First-principles data

According to r²SCAN, WNi3Mg2 intermetallic in P4/mmm has a density of states within about 0.4 eV of the Fermi energy of 0.541 states/eV per atom and a maximum phonon frequency at Γ (simulation cell) of 395.8 cm-1.
According to r²SCAN, half-Heusler RhScTe (+1.5% biaxial strain in the (001) plane) (remark: without LO-TO splitting) has an ω_max(Γ) of 229 cm-1.